Computed values

| Compound | Symmetry | System | Method | Result |
|---|---|---|---|---|
| Sr<sub>9</sub>In<sub>4</sub>H | I4/m, #87 | - | r2SCAN+rVV10 | bulk modulus 25 GPa |
| ScVO<sub>4</sub> | P2/c, #13 | neutral vacancy on the O sublattice, under oxygen-rich conditions | r2SCAN | formation energy 3.33 eV |
| NiPt<sub>7</sub> | Fm-3m, #225 | - | r2SCAN | largest atomic moment 1.15 μB; magnetisation 0.00 T; size of the spin polarisation at Fermi level 0.00 %; lead of parallel spins over the best other order -29 meV per magnetic atom |
| Zr<sub>2</sub>W<sub>3</sub>Si<sub>4</sub>(100) surface | Pnma, #62 | - | r2SCAN | work function 3.82 eV |